LaNiP<sub>2</sub>Ru (I-4m2) by r2SCAN-L -> formation energy -0.98 eV atom⁻¹